Computed values

The etch step (*O)2SiF2 + HF(g) → (*O)SiF3 + *OH (HF breaking the Si-O back bond; once the site has reacted with 1 HF) on amorphous SiO$_2$ surface with 4.1 OH nm⁻² (initial bond lengths at one Si site: Si–F 1.57 and 1.58 Å, Si–O 1.59 and 1.61 Å, cell area 1.45 nm²) was studied in rev-vdW-DF2//r2SCAN+rVV10 (remark: r2SCAN+rVV10 missed its lab check on barriers; one patch of a glass that a learned potential made; one site of one small amorphous model; the surface is metastable, as it has a lower form), where its E(TS) − E(adsorbed state) equals 1.32 eV, its relative energy of the transition state, with the separated reactants as zero equals 0.71 eV and its transition-state energy relative to the final state, E$_{TS}$ − E$_{FS}$ equals 1.34 eV. A N interstitial (N$_{\mathrm{i}}$) in cubic Pd (Fm-3m) (NH$_3$ and H$_2$ partial pressures of 1 bar each, compound formation neglected) was studied in r2SCAN (remark: this method missed its lab check on heats of solution; run without spin, though r2SCAN would give the crystal moments), where its log10 of the nitrogen solubility (atoms per host atom) at 100 °C equals -24.8, its log10 of the nitrogen solubility (atoms per host atom) at 400 °C equals -13.0 and its log10 of the nitrogen solubility (atoms per host atom) at 800 °C equals -7.3. cyclo[CCH2CH2CH(O)CHCH2CH2CH] adsorbed on Ru(0001) was studied in rev-vdW-DF2, where its shortest O-Ru distance (adsorbate O, surface Ru) equals 1.97 Å, its shortest C-Ru distance (adsorbate C, surface Ru) equals 2.06 Å, its shortest H-Ru distance (adsorbate H, surface Ru) equals 1.85 Å, its r(O–C) within the adsorbate equals 1.41 Å, its longest carbon-carbon bond length in the adsorbate equals 1.54 Å and its r(C–H) within the adsorbate equals 1.19 Å. the dissociation of gas-phase BF(NH$_3$) on electron capture into neutral F and a loose fragment complex of overall formula B(NH$_3$)⁻ was studied in PBE0-D3(BJ)//ωB97X-D3(BJ) (remark: not checked against measurements), where its thermodynamic threshold energy at 0 K equals 3.56 eV. Within r2SCAN, Ga-Ta co-doped m-ZrO$_2$ (P21/c), 6.25 cat% Ga and 6.25 cat% Ta (stress-free, Zr$_{28}$Ga$_2$Ta$_2$O$_{64}$ SQS supercell, one configuration) (remark: not checked against measurements) is found to have a theoretical VBM–CBM gap (counting any defect levels) of 4.05 eV. Within PBE0-D3(BJ), the gas-phase reaction GeMe3(iBu) → GeMe3 + iBu is found to have a ΔH$_{diss}$(298 K) of the bond of 311.7 kJ mol⁻¹ and a ΔS$_{rxn}$ at 298 K and 1 bar of 191 J/(mol K). Within HSE06 (partly with r2SCAN force constants) + T-matrix and Boltzmann transport, a Ca dopant on an In site (Ca$_{\mathrm{In}}$) in rhombohedral ZnInGaO$_4$ (R3m) (orientationally averaged, ordered configuration, -1 charge state, without scattering by free carriers) (remark: the same calculation in r2SCAN missed its lab check on dopants that give free carriers; the defect's scattering is probably a little low; the real, disordered material conducts heat much less well) is found to have a lattice thermal conductivity at room temperature for a defect concentration of 1 × 10¹⁷ cm⁻³ of 25.4 W m-1 K-1, a phonon thermal conductivity at room temperature and a defect density of 1 × 10¹⁸ cm⁻³ of 25.4 W m-1 K-1, a phononic thermal conductivity at room temperature with 1 × 10¹⁹ defects per cubic centimetre of 25.2 W m-1 K-1, a κ$_{latt}$(300 K) at a defect concentration of 1×10²⁰ cm⁻³ of 23.6 W m-1 K-1 and a κ$_{lat}$(300 K) at a defect concentration of 1×10²¹ cm⁻³ of 16.8 W m-1 K-1. (0001)-oriented wurtzite Al$_{0.75}$Y$_{0.25}$N between short-circuited nitrogen-terminated NbN(111) electrodes (8 cation layers thick, ordered alloy with minority cations in zigzag chains, rock-salt NbN strained to match the film, abrupt interfaces, single domain) was studied in PBEsol with a finer k-mesh on r2SCAN+rVV10 geometries (remark: the same calculation in HSE06 missed its lab check; the electrode is strained by up to 7.4%; an electrode reconstructed), where its electron Schottky barrier height with polarization pointing away from the interface equals 1.89 eV, its E$_C$ − E$_F$ at the interface that the polarisation points towards equals 1.60 eV, its hole barrier Φ$_h$ at the interface with negative bound polarization charge equals 0.88 eV and its φ$_{Bp}$ at the interface where P points from the film into the electrode equals 1.17 eV.